According to r2SCAN+rVV10, cesium gallium telluride (CsGaTe$_2$) in #15 has a net magnetization of 0.0 μ_B/atom.

According to r2SCAN+rVV10, rubidium silver copper bromide (Rb$_2$AgCuBr$_6$) in #139 has a calculated band gap of 0.0 eV.

According to r2SCAN meta-GGA, platinum gallium tungsten oxide (PtGa$_2$WO$_6$) in #65 has a crystal density of 9.87 g cm⁻³, an E$_{hull}$ (compound itself excluded from the hull) of 394 meV/atom, a cohesive energy of 5.21 eV/atom and a DOS at the Fermi level of 0.21 per eV per atom.

According to DFT (PBE), hafnium gallium antimonide (Hf$_5$GaSb$_3$) in #193 has an enthalpy of formation of -0.5 eV/atom.

According to r2SCAN meta-GGA, ordered Hf$_{1.5}$Ti$_{0.5}$Ge in #131 has a net magnetization of 0.0 μ_B/atom.

At the r2SCAN+rVV10 level, silver phosphide (AgP$_2$) in #14 shows a net magnetization of 0.0 μ_B/atom.

According to DD-r2SCANH with spin-orbit coupling, Ir$_3$TeBr$_7$ in #156 has a calculated band gap of 2.4 eV.

At the r2SCAN meta-GGA level, AlLi$_2$O$_2$F in #164 shows a crystal density of 3.20 g cm⁻³, an E$_{hull}$ (compound itself excluded from the hull) of 0 meV/atom and a cohesive energy of 5.25 eV/atom.